According to MACE-MPA-0 (machine-learned potential), tetragonal Hg₂SiTe₄ (space group I4̄2m) has a Voigt–Reuss–Hill shear modulus of 11.47 GPa, an isotropic Young's modulus in the Voigt–Reuss–Hill (VRH) scheme of 27.65 GPa, a C11 of 24.79 GPa, a C12 of 5.97 GPa, a C13 of 13.17 GPa and a C33 of 30.92 GPa.
At the MACE-MPA-0 (machine-learned potential) level, tetragonal AlBa₇Bi₂O₂ (space group I4/mmm) shows a Voigt–Reuss–Hill shear modulus of 16.51 GPa, an isotropic Young's modulus in the Voigt–Reuss–Hill (VRH) scheme of 42.18 GPa, a C11 of 57.38 GPa, a C12 of 18.63 GPa, a C13 of 19.66 GPa and a C33 of 53.65 GPa.
According to MACE-MPA-0 (machine-learned potential), rhombohedral ordered Mg₀.₅Cd₀.₅ (space group R3̄m) has a Voigt–Reuss–Hill shear modulus of 10.81 GPa, an isotropic Young's modulus in the Voigt–Reuss–Hill (VRH) scheme of 29.42 GPa, an energy per atom referenced to the Pmma structure of 41.24 meV per atom, a Poisson's ratio νH in the Hill approximation of 0.361, a polycrystalline longitudinal sound velocity of 3.148 km s⁻¹ and a shear sound speed (polycrystalline) of 1.467 km s⁻¹.
At the MACE-MPA-0 (machine-learned potential) level, rhombohedral Ni₂Ru₃ (space group R3̄m) shows a Voigt–Reuss–Hill shear modulus of 140.8 GPa, an isotropic Young's modulus in the Voigt–Reuss–Hill (VRH) scheme of 355.5 GPa, a C11 of 493.4 GPa, a C12 of 170.3 GPa, a C13 of 124.3 GPa and a C33 of 433.6 GPa.
According to Stillinger-Weber (force field), HgCd2S2Se (space group P3m1) has a Voigt–Reuss–Hill shear modulus of 32.11 GPa, an isotropic Young's modulus in the Voigt–Reuss–Hill (VRH) scheme of 81.46 GPa, a C11 of 104.0 GPa, a C12 of 36.20 GPa, a C13 of 34.40 GPa and a C33 of 109.7 GPa.
According to PET-MAD-S 1.6 (machine-learned potential), BeAg2PbS4 (space group I-42m) has a Voigt–Reuss–Hill shear modulus of 18.78 GPa, an isotropic Young's modulus in the Voigt–Reuss–Hill (VRH) scheme of 50.94 GPa, a C11 of 70.49 GPa, a C12 of 53.44 GPa, a C13 of 49.02 GPa and a C33 of 90.11 GPa.
According to SevenNet-l3i5 (machine-learned potential), tetragonal Fe₂Mn₄PbSn (space group P4̄m2) (remark: not the ground state; doubtful: it relaxed to a cell whose proportions differ from the given one's by over 8%) has a Voigt–Reuss–Hill shear modulus of 52.64 GPa, an isotropic Young's modulus in the Voigt–Reuss–Hill (VRH) scheme of 135.4 GPa, a C11 of 140.0 GPa, a C12 of 99.47 GPa, a C13 of 77.55 GPa and a C33 of 160.0 GPa.
According to MACE-MPA-0 (machine-learned potential), trigonal Co₅Pd (space group P3̄m1) has a Voigt–Reuss–Hill shear modulus of 94.19 GPa, an isotropic Young's modulus in the Voigt–Reuss–Hill (VRH) scheme of 241.9 GPa, a C11 of 336.7 GPa, a C12 of 132.2 GPa, a C13 of 95.26 GPa and a C33 of 361.0 GPa.
At the PET-OMat-S (machine-learned potential) level, MgMnCo2 (space group R-3m) (on the lattice of MgMnRh2) shows a Voigt–Reuss–Hill shear modulus of 15.60 GPa, an isotropic Young's modulus in the Voigt–Reuss–Hill (VRH) scheme of 42.64 GPa, a Poisson's ratio νH in the Hill approximation of 0.366, a polycrystalline longitudinal sound velocity of 3.588 km s⁻¹, a shear sound speed (polycrystalline) of 1.647 km s⁻¹ and a Debye temperature derived from elastic moduli of 228.1 K.
At the PBEsol level, tetragonal BaCaMo₂O₈ (space group I4̄) shows a Voigt–Reuss–Hill shear modulus of 27.62 GPa, an isotropic Young's modulus in the Voigt–Reuss–Hill (VRH) scheme of 73.25 GPa, a C11 of 114.3 GPa, a C12 of 58.76 GPa and a C13 of 48.24 GPa.
At the r2SCAN level, Mg3Y2LuN3O3 (space group C2/m) shows a Voigt–Reuss–Hill shear modulus of 121.1 GPa, an isotropic Young's modulus in the Voigt–Reuss–Hill (VRH) scheme of 290.9 GPa, a Poisson's ratio νH in the Hill approximation of 0.201, a polycrystalline longitudinal sound velocity of 7.504 km s⁻¹ and a shear sound speed (polycrystalline) of 4.591 km s⁻¹.
According to rev-vdW-DF2, rhombohedral BaClPb (space group R3̄m) has a Voigt–Reuss–Hill shear modulus of 14.17 GPa, an isotropic Young's modulus in the Voigt–Reuss–Hill (VRH) scheme of 37.03 GPa, a C11 of 51.70 GPa, a C12 of 28.31 GPa, a C13 of 21.51 GPa and a C33 of 43.64 GPa.
According to EAM (force field), monoclinic Cu₇Pt₅ (space group Cm) has a Voigt–Reuss–Hill shear modulus of 47.84 GPa, an isotropic Young's modulus in the Voigt–Reuss–Hill (VRH) scheme of 131.0 GPa, a Poisson's ratio νH in the Hill approximation of 0.369, a polycrystalline longitudinal sound velocity of 3.836 km s⁻¹, a shear sound speed (polycrystalline) of 1.748 km s⁻¹ and a Debye temperature derived from elastic moduli of 252.4 K.
According to MACE-MPA-0 (machine-learned potential), tetragonal CuMn₄V₅ (space group P4/mmm) has a Voigt–Reuss–Hill shear modulus of 68.63 GPa, an isotropic Young's modulus in the Voigt–Reuss–Hill (VRH) scheme of 183.8 GPa, a C11 of 348.1 GPa, a C12 of 138.2 GPa, a C13 of 154.4 GPa and a C33 of 196.1 GPa.
At the MACE-MPA-0 (machine-learned potential) level, triclinic Ba₇Cd₂Li₂O₄₀P₁₂ (space group P1̄) shows a Voigt–Reuss–Hill shear modulus of 23.11 GPa, an isotropic Young's modulus in the Voigt–Reuss–Hill (VRH) scheme of 57.94 GPa, a Poisson's ratio νH in the Hill approximation of 0.254, a polycrystalline longitudinal sound velocity of 4.262 km s⁻¹, a shear sound speed (polycrystalline) of 2.449 km s⁻¹ and a Debye temperature derived from elastic moduli of 327.4 K.
According to PET-OMat-S (machine-learned potential), monoclinic NiPd₅ (space group C2/m) has a Voigt–Reuss–Hill shear modulus of 43.51 GPa, an isotropic Young's modulus in the Voigt–Reuss–Hill (VRH) scheme of 119.7 GPa, a Poisson's ratio νH in the Hill approximation of 0.376, a polycrystalline longitudinal sound velocity of 4.425 km s⁻¹, a shear sound speed (polycrystalline) of 1.975 km s⁻¹ and a Debye temperature derived from elastic moduli of 271.1 K.
According to PET-OMat-S (machine-learned potential), trigonal Co₂Ge₂PdPt (space group P3m1) has a Voigt–Reuss–Hill shear modulus of 35.40 GPa, an isotropic Young's modulus in the Voigt–Reuss–Hill (VRH) scheme of 97.65 GPa, a C11 of 240.6 GPa, a C12 of 163.8 GPa, a C13 of 116.8 GPa and a C33 of 115.3 GPa.
At the PET-MAD-S 1.6 (machine-learned potential) level, orthorhombic Ga₃PdSr₂ (space group Fmmm) shows a Voigt–Reuss–Hill shear modulus of 18.47 GPa, an isotropic Young's modulus in the Voigt–Reuss–Hill (VRH) scheme of 49.24 GPa, an energy per atom referenced to the P6̄m2 structure of 50.47 meV per atom, a Poisson's ratio νH in the Hill approximation of 0.333, a polycrystalline longitudinal sound velocity of 3.699 km s⁻¹ and a shear sound speed (polycrystalline) of 1.851 km s⁻¹.
According to PET-OMat-S (machine-learned potential), orthorhombic Pd₂Ta (space group Immm) has a Voigt–Reuss–Hill shear modulus of 76.62 GPa, an isotropic Young's modulus in the Voigt–Reuss–Hill (VRH) scheme of 203.8 GPa, a Poisson's ratio νH in the Hill approximation of 0.330, a polycrystalline longitudinal sound velocity of 4.691 km s⁻¹, a shear sound speed (polycrystalline) of 2.364 km s⁻¹ and a Debye temperature derived from elastic moduli of 313.9 K.
At the EAM (force field) level, hexagonal Cu₅Ta (space group P6̄2m) shows a Voigt–Reuss–Hill shear modulus of 51.17 GPa, an isotropic Young's modulus in the Voigt–Reuss–Hill (VRH) scheme of 136.2 GPa, a C11 of 200.8 GPa, a C12 of 108.7 GPa, a C13 of 81.75 GPa and a C33 of 265.3 GPa.
At the MACE-MPA-0 (machine-learned potential) level, CaB2S4 (space group Cccm) shows a Voigt–Reuss–Hill shear modulus of 28.11 GPa, an isotropic Young's modulus in the Voigt–Reuss–Hill (VRH) scheme of 71.05 GPa, a Poisson's ratio νH in the Hill approximation of 0.264, a polycrystalline longitudinal sound velocity of 5.936 km s⁻¹, a shear sound speed (polycrystalline) of 3.364 km s⁻¹ and a Debye temperature derived from elastic moduli of 423.9 K.
According to MACE-MPA-0 (machine-learned potential), tetragonal CrS₄Zr₄ (space group I4/m) has a Voigt–Reuss–Hill shear modulus of 35.13 GPa, an isotropic Young's modulus in the Voigt–Reuss–Hill (VRH) scheme of 94.27 GPa, a C11 of 124.3 GPa, a C12 of 84.91 GPa, a C13 of 74.13 GPa and a C33 of 187.1 GPa.
At the SevenNet-l3i5 (machine-learned potential) level, orthorhombic AsB₄P₃ (space group Amm2) shows a Voigt–Reuss–Hill shear modulus of 64.81 GPa, an isotropic Young's modulus in the Voigt–Reuss–Hill (VRH) scheme of 167.0 GPa, a Poisson's ratio νH in the Hill approximation of 0.288, an empirical-model Hv of 9.787 GPa, a polycrystalline longitudinal sound velocity of 7.825 km s⁻¹ and a shear sound speed (polycrystalline) of 4.269 km s⁻¹.
According to LDA, rhombohedral CdHg₃S₃Te (space group R3m) has a Voigt–Reuss–Hill shear modulus of 12.98 GPa, an isotropic Young's modulus in the Voigt–Reuss–Hill (VRH) scheme of 36.37 GPa, a C11 of 80.70 GPa, a C12 of 51.88 GPa, a C13 of 48.76 GPa and a C33 of 87.92 GPa.
According to PET-OMAD-S (machine-learned potential), cubic ordered In₀.₇₅Ga₀.₂₅N (space group Pm3̄m) has a Voigt–Reuss–Hill shear modulus of 106.5 GPa, an isotropic Young's modulus in the Voigt–Reuss–Hill (VRH) scheme of 266.4 GPa, a C11 of 281.2 GPa, a C12 of 127.2 GPa, a C44 of 132.3 GPa and a Poisson's ratio νH in the Hill approximation of 0.251.
According to MACE-MPA-0 (machine-learned potential), cubic AlMn₆Pt (space group Pm3̄) has a Voigt–Reuss–Hill shear modulus of 69.27 GPa, an isotropic Young's modulus in the Voigt–Reuss–Hill (VRH) scheme of 172.5 GPa, a C11 of 269.7 GPa, a C12 of 34.27 GPa, a C44 of 47.85 GPa and a Poisson's ratio νH in the Hill approximation of 0.245.
At the PET-OMat-S+D3(BJ) (machine-learned potential) level, monoclinic GaIn₂Se₂Te (space group Cm) shows a Voigt–Reuss–Hill shear modulus of 14.71 GPa, an isotropic Young's modulus in the Voigt–Reuss–Hill (VRH) scheme of 37.36 GPa and a Poisson's ratio νH in the Hill approximation of 0.270.
At the rVV10 level, trigonal Br₃Sb (space group P3̄1m) shows a Voigt–Reuss–Hill shear modulus of 6.79 GPa, an isotropic Young's modulus in the Voigt–Reuss–Hill (VRH) scheme of 17.61 GPa, a C11 of 29.28 GPa, a C12 of 11.87 GPa and a C13 of 7.08 GPa.
According to SevenNet-l3i5 (machine-learned potential), orthorhombic CsF₅MnRb (space group Pmmm) has a Voigt–Reuss–Hill shear modulus of 9.78 GPa, an isotropic Young's modulus in the Voigt–Reuss–Hill (VRH) scheme of 25.18 GPa, a Poisson's ratio νH in the Hill approximation of 0.287, a polycrystalline longitudinal sound velocity of 3.040 km s⁻¹, a shear sound speed (polycrystalline) of 1.661 km s⁻¹ and a Debye temperature derived from elastic moduli of 198.1 K.
According to MACE-MPA-0 (machine-learned potential), Ir2CoAl3 (space group P4/mmm) has a Voigt–Reuss–Hill shear modulus of 117.8 GPa, an isotropic Young's modulus in the Voigt–Reuss–Hill (VRH) scheme of 303.5 GPa, a C11 of 378.9 GPa, a C12 of 165.1 GPa, a C13 of 175.7 GPa and a C33 of 363.6 GPa.
According to MACE-MPA-0+D3(BJ) (machine-learned potential), hexagonal ordered GaTe₀.₅Se₀.₅ (space group P6̄m2) has a Voigt–Reuss–Hill shear modulus of 19.01 GPa, an isotropic Young's modulus in the Voigt–Reuss–Hill (VRH) scheme of 47.23 GPa, a C11 of 72.26 GPa, a C12 of 23.07 GPa, a C13 of 12.99 GPa and a C33 of 43.63 GPa.
According to PBEsol, orthorhombic Ag₂CdGeS₂Se₂ (space group Fmm2) has a Voigt–Reuss–Hill shear modulus of 16.11 GPa, an isotropic Young's modulus in the Voigt–Reuss–Hill (VRH) scheme of 44.41 GPa, a Poisson's ratio νH in the Hill approximation of 0.378, a polycrystalline longitudinal sound velocity of 3.900 km s⁻¹, a shear sound speed (polycrystalline) of 1.726 km s⁻¹ and a Debye temperature derived from elastic moduli of 201.3 K.